{"compound": "Ta3AlC2 MAX phase", "system": "substitutional lithium on the aluminum site (Li_Al), 1 in every 8 substituted", "method": "DFT (r2SCAN)", "remark": "doubtful", "ΔE_sub [eV]": 1.51}
{"compound": "zinc blende BeSe", "system": "substitutional iron on the beryllium site (Fe_Be), 1 in every 27 substituted", "method": "hybrid DFT (HSE06)", "remark": "doubtful: it includes the strain energy of another functional's geometry", "ΔE_sub [eV]": 1.22}
{"compound": "W2B", "space_group": "I4/mcm, #140", "system": "substitutional aluminum on the boron site (Al_B), 1 in every 8 substituted", "method": "PET-OMAD-S (machine-learned potential)", "ΔE_sub [eV]": 1.97}
{"compound": "ferroelectric LiNbO3", "space_group": "R3c", "system": "Au substituting for Li, 1 in 8", "method": "MACE-MPA-0 (machine-learned potential)", "ΔE_sub [eV]": 4.95}
{"compound": "delta′-Ti2N", "system": "substitutional tungsten on the titanium site (W_Ti), 1 in every 20 substituted", "method": "hybrid DFT (HSE06)", "remark": "doubtful: it includes the strain energy of another functional's geometry", "ΔE_sub [eV]": 1.88}
{"compound": "K2AuMnBr6", "space_group": "P-1, #2", "system": "substitutional lead on the potassium site (Pb_K), 1 in every 6 substituted", "method": "DFT (r2SCAN)", "ΔE_sub [eV]": 1.71}
{"compound": "La2Rh3Ge", "space_group": "P63/mmc", "system": "Sb substituting for Ge, 1 in 6", "method": "PET-OMat-S (machine-learned potential)", "ΔE_sub [eV]": -0.04}
{"compound": "ScIrGa", "space_group": "Pnma, #62", "system": "substitutional lead on the gallium site (Pb_Ga), 1 in every 8 substituted", "method": "MACE-MPA-0 (machine-learned potential)", "ΔE_sub [eV]": 1.71}
{"compound": "AcCN2F", "space_group": "P21/m", "system": "Ge substituting for C, 1 in 6", "method": "DFT (r2SCAN)", "ΔE_sub [eV]": 3.42}
{"compound": "HfRh4Zn2Si", "space_group": "P4/mmm, #123", "system": "substitutional antimony on the silicon site (Sb_Si), 1 in every 4 substituted", "method": "MACE-MPA-0 (machine-learned potential)", "ΔE_sub [eV]": 1.25}
{"compound": "MgCu2SiSe4", "space_group": "Pmn21", "system": "O substituting for Se (site 3 of 3), 1 in 16", "method": "hybrid DFT (HSE06)", "remark": "doubtful: it includes the strain energy of another functional's geometry", "ΔE_sub [eV]": -1.81}
{"compound": "Pd2AuGa2", "space_group": "P4/mbm, #127", "system": "substitutional zinc on the gold site (Zn_Au), 1 in every 6 substituted", "method": "DFT (PBEsol)", "ΔE_sub [eV]": 0.10}
{"compound": "Hf2ZrNbS8", "space_group": "P3m1, #156", "system": "substitutional nitrogen on the sulfur site (N_S) (site 1 of 8), 1 in every 24 substituted", "method": "PET-OMat-S (machine-learned potential)", "remark": "doubtful: it includes the strain energy of another functional's geometry", "ΔE_sub [eV]": 1.35}
{"compound": "Sc3RhGa3Si2", "space_group": "P31m, #157", "system": "substitutional magnesium on the scandium site (Mg_Sc), 1 in every 9 substituted", "method": "DFT (r2SCAN)", "ΔE_sub [eV]": 1.49}
{"compound": "Cu3AsS4", "space_group": "I-42m", "system": "Se substituting for Cu (site 1 of 2), 1 in 12", "method": "PET-MAD-S 1.6 (machine-learned potential)", "ΔE_sub [eV]": 2.27}
{"compound": "LaCo2BP", "space_group": "I4mm", "system": "K substituting for La, 1 in 5", "method": "rVV10", "remark": "doubtful: it includes the strain energy of another functional's geometry", "ΔE_sub [eV]": 2.17}
{"compound": "Ba2IrPt3Ge4", "space_group": "P-4m2, #115", "system": "substitutional cesium on the barium site (Cs_Ba), 1 in every 8 substituted", "method": "BEEF-vdW", "remark": "doubtful: it includes the strain energy of another functional's geometry", "ΔE_sub [eV]": 2.79}
{"compound": "In5Ga2Sn4", "space_group": "C2/m, #12", "system": "substitutional germanium on the tin site (Ge_Sn) (8-fold site), 1 in every 12 substituted", "method": "DFT (PBEsol)", "ΔE_sub [eV]": 0.31}
{"compound": "RhCo3Sb12", "space_group": "R-3, #148", "system": "substitutional arsenic on the antimony site (As_Sb) (next to 1 Co, 1 Rh and 2 Sb), 1 in every 24 substituted", "method": "r2SCAN+rVV10", "remark": "doubtful: it includes the strain energy of another functional's geometry", "ΔE_sub [eV]": 0.06}
{"compound": "K2MgCl2I2", "space_group": "I4/mmm, #139", "system": "substitutional tellurium on the chlorine site (Te_Cl), 1 in every 10 substituted", "method": "r2SCAN+rVV10", "remark": "doubtful: it includes the strain energy of another functional's geometry", "ΔE_sub [eV]": 3.76}
{"compound": "Ni3Sn-type Ti3In", "system": "substitutional palladium on the indium site (Pd_In), 1 in every 6 substituted", "method": "hybrid DFT (HSE06)", "remark": "doubtful: it includes the strain energy of another functional's geometry", "ΔE_sub [eV]": 0.43}
{"compound": "MgCdSSe", "space_group": "P4/mmm, #123", "system": "substitutional gold on the magnesium site (Au_Mg), 1 in every 8 substituted", "method": "MACE-MPA-0 (machine-learned potential)", "ΔE_sub [eV]": 3.04}
{"compound": "Cd5Se2Te3", "space_group": "Cm, #8", "system": "substitutional phosphorus on the selenium site (P_Se), 1 in every 6 substituted", "method": "DFT (PBEsol)", "ΔE_sub [eV]": 1.78}
{"compound": "Hg2GeSiAs4", "space_group": "I-4", "system": "Au substituting for Hg (site 1 of 2), 1 in 8", "method": "DFT (r2SCAN)", "ΔE_sub [eV]": 0.38}
{"compound": "TiSn2PtSe8", "space_group": "P3m1, #156", "system": "substitutional indium on the tin site (In_Sn) (site 1 of 2), 1 in every 6 substituted", "method": "r2SCAN+rVV10", "ΔE_sub [eV]": 0.18}
{"compound": "Ag2HgGeS4", "space_group": "I-42m, #121", "system": "substitutional selenium on the sulfur site (Se_S), 1 in every 16 substituted", "method": "DFT (PBEsol)", "ΔE_sub [eV]": 0.17}
{"compound": "Sr3BiO6", "space_group": "R-3, #148", "system": "substitutional iron on the bismuth site (Fe_Bi), 1 in every 4 substituted", "method": "DFT (PBEsol)", "ΔE_sub [eV]": -0.88}
{"compound": "CdHg4Te5", "space_group": "I-4", "system": "As substituting for Te (next to 4 Hg), 1 in 15", "method": "DFT (r2SCAN)", "ΔE_sub [eV]": 1.01}
{"compound": "In5AlSb6", "space_group": "P-4m2, #115", "system": "substitutional bismuth on the antimony site (Bi_Sb) (site 2 of 3), 1 in every 24 substituted", "method": "PBEsol+D3(BJ)", "remark": "doubtful: it includes the strain energy of another functional's geometry", "ΔE_sub [eV]": 0.37}
{"compound": "TiPd7", "space_group": "C2/m", "system": "Au substituting for Pd (next to 12 Pd), 1 in 28", "method": "r2SCAN+rVV10", "ΔE_sub [eV]": -0.18}
{"compound": "SrPO3F", "space_group": "P2_1/c, #14", "system": "substitutional sulfur on the fluorine site (S_F), 1 in every 4 substituted", "method": "r2SCAN+D4", "ΔE_sub [eV]": 5.51}
{"compound": "SrB2MnO6", "space_group": "R-3, #148", "system": "substitutional sulfur on the oxygen site (S_O), 1 in every 24 substituted", "method": "hybrid DFT (HSE06)", "ΔE_sub [eV]": 3.81}